Calculated properties

We ran HSE06 hybrid DFT on a neutral native Ge interstitial (Geᵢ) in SnNi₄Y₂Ge₃ (space group No. 115) (30-atom cell, from the pure elements) (remark: doubtful: it includes the strain energy of another functional's geometry) and found that its defect formation energy is 2.2 eV.
When a two-dimensional structure of Ti₂ZrHfS₈ (space group No. 12) (1 layer) is calculated with DFT-LDA, the ionization potential is 6.2 eV.
When a (010)-oriented surface of Tl₂KBr₃ (space group No. 71) (16.4 Å film) is calculated with HSE06 hybrid DFT, the mean distance to the nearest neighbour is 3.271 Å, the distance between the film's outermost nuclei is 13.33 Å and the shortest distance between two atoms is 3.220 Å.
When substitutional Cl on the O site (Cl_O) in Zr₃O (space group No. 167) (1 in 8) is calculated with MS0 (remark: doubtful: it includes the strain energy of another functional's geometry), the substitution energy is 4.9 eV.
We ran HSE06 hybrid DFT on Ga₃Al₂Zn₂Ba (space group No. 8) (remark: doubtful: it includes the strain energy of another functional's geometry) and found that its energy of mixing from BaZn2Al5 and BaZn2Ga5 in the Immm structure is -6.176 meV/atom.
We ran r2SCAN meta-GGA on substitutional P on the Se site (P_Se) (5-fold site) in SnRbSe₂S (space group No. 2) (1 in 12) and found that its substitution energy is 1.1 eV.
When a slab model of the (101̄1) surface of In₂Ti₃ (about 8 Å thick ({411} on the underlying cubic axes), with Tl for the outermost In) is calculated with DFT (PBEsol), the net moment is 0.3 μB per atom.
We ran r2SCAN meta-GGA on a (001)-oriented surface of CuP₂ (space group No. 14) (13.7 Å film) and found that its ionization potential is 5.4 eV.
We ran HSE06 hybrid DFT on substitutional Cl on the O site (Cl_O) (next to 3 Lu) in ScLuLa₂O₆ (space group No. 187) (1 in 24) and found that its lattice constant a is 3.852 Å, its lattice constant c is 12.39 Å, its mean distance from the doped site to its 3 nearest neighbours is 2.565 Å and its change in volume per atom is 2.205 %.
We ran DFT (PBEsol) on RuCo₄Mn (space group No. 38) (remark: doubtful) and found that its net moment is 0.2 μB per atom.
When CuNiCo₄ (space group No. 156) is calculated with MACE-MPA-0 (machine-learned potential), the shear modulus (Hill average) is 82.15 GPa, the Young's modulus (Hill average) is 215.2 GPa, the elastic constant C11 is 318.0 GPa, the elastic constant C12 is 155.2 GPa, the elastic constant C13 is 98.25 GPa and the elastic constant C33 is 355.6 GPa.
We ran HSE06 hybrid DFT on Zn₂La₄O (space group No. 139) and found that its calculated band gap is 0.0 eV.
We ran HSE06 hybrid DFT on InLaOSe₂ (space group No. 129) and found that its volume is 23 Å³ per atom.
We ran HSE06 hybrid DFT on a (001)-oriented surface of Zn₃ZrSc (space group No. 63) (8.5 Å film) and found that its calculated band gap is 0.0 eV.
When neutral interstitial B (Bᵢ) in Nb₂La₂O₅S₂ (space group No. 139) (33-atom cell) is calculated with HSE06 hybrid DFT, the density of states within about 0.4 eV of the Fermi level is 0.058 states/eV per atom.
We ran r2SCAN meta-GGA on a neutral vacancy on the Ag sublattice (V_Ag) (site 2 of 5) in Sn₂CuAg₅ (space group No. 42) (32-atom cell) and found that its mean outward shift of the defect site's first shell of neighbours is -0.032 Å and its largest shift of a host atom is 0.100 Å.
When a neutral vacancy on the O sublattice (V_O) (site 2 of 3) in TiBaO₃ (space group No. 12) (30-atom cell) is calculated with PBEsol+DMFT, the largest lasting moment of a d shell in the paramagnet is 0.737 μB and the largest instantaneous moment of a d shell is 1.260 μB.
We ran r2SCAN meta-GGA on Hg₃Pd₄ (space group No. 71) and found that its elastic Debye temperature is 184.6 K.
When CdIn2SnAsP3 (space group Cm) is calculated with DFT (PBEsol), the shear modulus (Hill average) is 29.69 GPa, the Young's modulus (Hill average) is 76.95 GPa, the energy of mixing from CdIn2SnAs4 and CdIn2SnP4 in the I-42m structure is 2.777 meV/atom, the Poisson's ratio (Hill average) is 0.296, the longitudinal speed of sound in a polycrystal is 4.513 km/s and the transverse speed of sound in a polycrystal is 2.429 km/s.
When substitutional Br on the Se site (Br_Se) (site 2 of 2) in Zn₄SSe₃ (space group No. 121) (1 in 12) is calculated with r2SCAN meta-GGA, the lattice constant a is 5.647 Å, the lattice constant c is 11.24 Å, the mean distance from the doped site to its 4 nearest neighbours is 2.677 Å and the change in volume per atom is 2.301 %.
We ran DFT-LDA on a (101̄0)-oriented surface of Na3As-type Na₃P (17.1 Å film) and found that its work function is 3.2 eV.
When a (110)-oriented surface of InCuCoSc (space group No. 216) (6.6 Å film) is calculated with N12, the density of states within about 0.2 eV of the Fermi level is 0.802 states/eV per atom and the largest spin moment on one atom is 0.019 μB.
When Sc₃P₂ (space group No. 62) is calculated with MS-PBEl, the density of states within about 0.4 eV of the Fermi level is 0.668 states/eV per atom.
When a (100)-oriented surface of Al₃Ga₂O₈ (space group No. 12) (9.0 Å film) is calculated with DFT (PBEsol), the density of states within about 0.2 eV of the Fermi level is 0.607 states/eV per atom.